Simulation summary

[an independent-particle absorption spectrum (r2SCAN, shifted to HSE06's gap)] Cu2CdSiTe2S2 (space group Fmm2, No. 42), gap: HSE06, wavelength: 589, thickness: 500: calculated height of the onset of absorption above the band gap = 0.37 eV, refractive index at 589 nm = 3.09, birefringence at 589 nm = 0.236
[HSE06] spinel CdRh2O4: calculated band gap = 2.8 eV